First-principles data

compound & theory & remark & minimum adsorbate–surface Nb–Si distance [Å] & nearest-neighbour distance from adsorbate Nb to surface Nb [Å] & minimum adsorbate–surface C–Nb distance [Å] & minimum adsorbate–surface H–Nb distance [Å] & longest intra-adsorbate Nb-C bond length [Å] \\
\hline
adsorbed Nb(CH3)3 on Si-terminated NbSi2(10-12) & rev-vdW-DF2 & the surface itself rearranges & 2.58 & 2.98 & 2.51 & 2.23 & 2.27 \\